First-principles data

Within rev-vdW-DF2, the reaction Ru(dmbd)(CO)3* → Ru(CO)3* + dmbd* on Al-terminated RuAl(100) precovered with 1.9 CH3CH(CH2)CH3 per nm² (1.61 nm² cell, dmbd: 2,3-dimethylbutadiene) (remark: this method missed its lab check on clean surfaces' barriers; DFT didn't follow the whole path; the clean surface's value is doubtful) is found to have a ΔΔE_TS (covered − clean, each vs. gas phase) of -0.16 eV. Within r2SCAN on HSE06 geometries, Li on Zn's site next to Zn on Ga's site in InGaZnO4 in P2/m (Ga and Zn ordered in rows, charge -1, spin 1/2, about C1 symmetry, nucleus: Zn with 5 O at 1.98 to 2.24 Å, part of the defect, 2.01 Å from the atom with the most spin) (remark: the isotropic part lacks core polarization) is found to have an isotropic hyperfine coupling constant of ⁶⁷Zn of -15.6 MHz and an axial hyperfine parameter b(⁶⁷Zn) (where A∥ = a + 2b) of -0.84 MHz. Within r2SCAN+rVV10 on rev-vdW-DF2 geometries, an ordered monolayer of the phosphonic acid C18H39O3P (R-PO(OH)2 → RPO3H* + ½ H2, R = octadecyl) on bare (110)-oriented niobium surface (areal density 4.34 nm⁻², 1-molecule supercell) (remark: not checked against measurements) is found to have a reaction energy per molecule relative to the uncoated surface and gas-phase molecules (negative = favorable) of -4.74 eV and a Φ_bare of 4.67 eV. The reaction S-S + H2 → S-H + H-S of one molecule with one S-S bond in a-GeS2 (at one 2.05 Å bond picked for a low transition state and as typical, with the attacked S bonded to 1 S and 1 Ge, and the leaving S to 1 S and 1 Ge at an angle of 100° to the bond) was studied in r2SCAN on r2SCAN+rVV10 geometries (remark: barely checked against measurements; a learned potential made the glass; other bonds change too; probably about 0.2 eV too low, to judge by coupled cluster on molecules), where its transition-state energy above the molecule's lowest state beside the bond equals 1.96 eV. gaseous SnCl3(NiPr2) (name: trichloro(diisopropylamido)tin) was studied in binary-encounter-Bethe (BEB) theory on G0W0 levels//ωB97X-D3(BJ) (remark: this method missed its lab check), where its maximum total ionisation cross section by electron impact equals 33.0 Å². A beryllium–scandium defect pair (BeAl–ScAl) in wurtzite AlN (charge +1, spin 1, about C1 symmetry, nucleus: Al with 4 N at 1.87 to 1.90 Å, 1.89 Å from the atom with the most spin) was studied in r2SCAN on HSE06 geometries (remark: the isotropic part lacks core polarization), where its ²⁷Al isotropic hyperfine coupling constant equals -13.8 MHz and its axial part b of the aluminum-27 hyperfine interaction (A∥ = A_iso + 2b) equals 0.43 MHz. Within ωB97M-V/SMD//B3LYP-D4, the second transition state in the aqueous cleavage of the Si-O bond of Si(OH)3-OB(OH)2 (a cluster model of borosilicate glass) by water (helped by NH3) (3 further explicit waters, etchant at 1 mol/L, associative path; at this point: Si-O breaks) is found to have a Si(central)–O(leaving) Wiberg index of 0.23, an IAO atomic charge at the Si centre of 1.89 e and a leaving O atom charge (IAO) of -0.87 e. An O atom (bonded to 3 In at 2.06 to 2.12 Å) in amorphous indium gallium zinc oxide with an atomic ratio of In:Ga:Zn = 3:2:1 (undefected host, quenched structure no. 6) was studied in HSE06 on r2SCAN geometries (remark: such values missed their lab check; a learned potential made the glass), where its ¹⁷O C_Q equals 4.49 MHz. the reaction Ni(CO)4* → Ni(CO)3* + CO* on Ni/Si-terminated NiSi(111) precovered with 4.3 I per nm² (simulation cell of 1.16 nm² in the surface plane) was studied in RPBE//rev-vdW-DF2 (remark: it binds differently on the clean surface; the clean surface's value is doubtful), where its ΔΔE_TS (covered − clean, each vs. gas phase) equals 1.54 eV. Hf0.5Zr0.5O2:Ba,W (6.25 and 6.25 cat%, respectively) in the monoclinic P21/c phase (zero stress, one Hf14Zr14Ba2W2O64 special quasirandom structure (SQS)) was studied in DFT (r2SCAN) (remark: not checked against measurements), where its energy relative to the polar orthorhombic Pca2_1 phase equals -39.6 meV per formula unit. Within DFT-PBEsol, the Hf-doped Σ17(410)[001] symmetric tilt grain boundary in fcc Cu (one segregated atom for every 0.79 nm² of boundary) (remark: the same calculation in r2SCAN missed its lab check) is found to have an impurity segregation energy from substitutional solution in bulk copper, energetically most favourable site (negative if bound) of -1.57 eV. A vacancy–vacancy defect pair (VO–VO) in θ-Al2O3 in C2/m, no. 12 (charge -1, spin 1/2, on the O site with 3 Al at a mean 1.83 Å and the O site with 3 Al at a mean 1.79 Å, about C1 symmetry, nucleus: Al with 6 O at 1.84 to 2.04 Å, 5.28 Å from the atom with the most spin) was studied in DD-PBE0 on HSE06 geometries (remark: the isotropic part lacks core polarization), where its ²⁷Al isotropic hyperfine coupling constant equals 39.4 MHz and its axial part b of the aluminum-27 hyperfine interaction (A∥ = A_iso + 2b) equals 0.55 MHz. An ordered monolayer of the sulfonic acid C18H38O3S (R-SO3H → RSO3* + H*, R = octadecyl, H* on a surface anion) on adsorbate-free hexagonal-phase La2O3(0001) (areal density 3.74 nm⁻², 2-molecule supercell) was studied in BEEF-vdW on rev-vdW-DF2 geometries (remark: this kind of calculation missed its lab check; such changes were mostly too negative; includes a rearrangement of the surface), where its change in work function after coating, taken as the vacuum-level step with band bending neglected equals -0.14 eV. the breaking of the Si-N bond by H2PO4⁻(aq) in SiN_x modeled as the cluster Si(NHSiH3)2(NH2)-NH2 (associative pathway, 3 additional explicit waters, etchant concentration 1 mol/L) was studied in ωB97M-V/SMD//B3LYP-D4 (remark: this method missed its lab check; the change with temperature is unreliable; ωB97M-V's Si-N barriers are far below those from measured etch rates), where its activation free energy at 80 °C (largest rise from the reactants or any earlier minimum) equals 44.0 kJ/mol, its decadic logarithm of the Eyring–Polanyi rate per bond in s⁻¹ at 80 °C with etchant at 1 mol dm⁻³ equals 6.4, its activation free energy at 160 °C (largest rise from the reactants or any earlier minimum) equals 59.6 kJ/mol and its decadic logarithm of the Eyring–Polanyi rate per bond in s⁻¹ at 160 °C with etchant at 1 mol dm⁻³ equals 5.8. Within r2SCAN+rVV10//rev-vdW-DF2, Si2H6 on Ru/Si-terminated RuSi(110) (CsCl type) with 13.4 O/nm² precoverage (simulation cell of 0.97 nm² in the surface plane) (remark: the same calculation in rev-vdW-DF2 missed its lab check on clean surfaces; the surface itself rearranges; it may split as it lands; an adsorbate has partly split; the layer has a lower arrangement that the search missed; may include a further rebuilding of the surface; it binds differently on the clean surface) is found to have an adsorption energy penalty vs. the clean surface (positive = weaker binding) of 2.72 eV. An O atom (neighbours Zn at 1.97 Å (which has 5 O), Zn at 1.99 Å (5 O), Zn at 2.01 Å (5 O), In at 2.17 Å (5 O); 2.9 Å from the defect) at an O vacancy holding one H (charge 0; as H on metal; the missing O was bonded to 1 In, 1 Ga and 2 Zn; nearest metals Ga at 1.6 Å, In at 2.0 Å, Zn at 2.6 Å, Zn at 2.7 Å and Zn at 2.7 Å) in amorphous indium gallium zinc oxide with an atomic ratio of In:Ga:Zn = 5:1:6 was studied in HSE06 on r2SCAN geometries (remark: a learned potential made the glass; it may ionize in a larger cell; this form is never the stable one in HSE06), where its Ns↑ − Ns↓ in the atom's PAW sphere equals 0.006 electrons and its p-electron spin moment of the atom within its PAW sphere equals 0.058 electrons. Within RPBE//r2SCAN+rVV10, the reaction GaI2* + F* → GaFI2(g) at the added Ga atom (originally bonded to 6 F) on (01-12) GaF3 with one additional GaF3 unit (lateral cell area of 2.01 nm²) (remark: not checked against measurements) is found to have an energy to desorb the etch product of 0.54 eV. Within DFT (r2SCAN), an O atom (bonded to 4 Zn; 3.59 Å from the defect) at interstitial H (charge +1; as a hydroxyl; nearest metals Zn at 2.4 Å, Zn at 2.6 Å, Zn at 2.6 Å, Zn at 2.8 Å and Zn at 2.9 Å) in amorphous oxide of In and Zn in the atomic ratio 1:5 (remark: not checked against measurements; a learned potential made the glass; includes a lasting rearrangement of the glass; without the cell's charged background, about 0.2 eV higher per unit of positive charge; with the core hole its sign may differ) is found to have a ΔEB(O 1s, initial state) with respect to the pristine-film O average of 0.22 eV and a defect-induced initial-state shift in the O 1s binding energy of the same atom of -0.01 eV. An O atom (bonded to 3 Ga; 2.82 Å from the defect) at interstitial H (charge -1; as a hydroxyl; nearest metals Zn at 2.3 Å, Ga at 2.4 Å, Ga at 2.5 Å, Zn at 2.6 Å and Ga at 3.3 Å) in amorphous Ga-Zn oxide (Ga:Zn = 2:1) was studied in DFT (r2SCAN) (remark: not checked against measurements; a learned potential made the glass; it may ionize in a larger cell; metals trap two of the electrons; without the cell's charged background, about 0.2 eV higher per unit of positive charge; with the core hole its sign may differ), where its ΔEB(O 1s, initial state) with respect to the pristine-film O average equals 0.34 eV and its defect-induced initial-state shift in the O 1s binding energy of the same atom equals -0.22 eV. Within DFT (r2SCAN), a Ga atom (bonded to 5 O; 3.28 Å from the defect) at interstitial H (charge -1; as H on metal; nearest metals Ga at 1.7 Å, Ga at 2.0 Å, In at 3.1 Å, In at 3.1 Å and In at 3.3 Å) in amorphous oxide of In and Ga in the atomic ratio 1:1 (remark: not checked against measurements; a learned potential made the glass; usually not the lowest form at this charge; without the cell's charged background, about 0.2 eV higher per unit of positive charge; with the core hole its sign may differ) is found to have a ΔEB(Ga 1s, initial state) with respect to the pristine-film Ga average of 0.04 eV and a defect-induced initial-state shift in the Ga 1s binding energy of the same atom of -0.07 eV. Within DD-RSH-CAM, boron in an interstitial position (B_i) in C-type Y2O3 is found to have a d_min(B–O), q = -2 of 1.42 Å and a d_min(B–O), q = -3 of 1.49 Å. gaseous Ir(OH) (name: hydroxoiridium) was studied in binary-encounter-Bethe (BEB) theory on Hartree-Fock orbitals with an ωB97M-V threshold (remark: not checked against measurements; its ionization threshold is unsure), where its total electron-impact ionization cross section at 10 eV equals 0.239 Å² and its total electron-impact ionization cross section at 12 eV equals 0.821 Å². Within DFT (r2SCAN), platinum in an interstitial position (Pt_i) in wurtzite ZnO in P6_3mc, no. 186 (remark: the spin is unsure; a lower state may be missing) is found to have an unpaired electron count at charge +4 of 0.0, an unpaired electron count at charge +2 of 0.0, an unpaired electron count at charge +1 of 1, an unpaired electron count at charge 0 of 0.0 and a local magnetic moment on the Pt atom in charge state +1, within its PAW sphere of 0.59 Bohr magnetons. Within rev-vdW-DF2//r2SCAN+rVV10, F adsorbed on clean HfN(100), coverage 1.2 nm⁻² (lateral cell area of 0.81 nm²) is found to have an electronic work function of 3.39 eV and a work function change relative to the unmodified surface of 0.55 eV.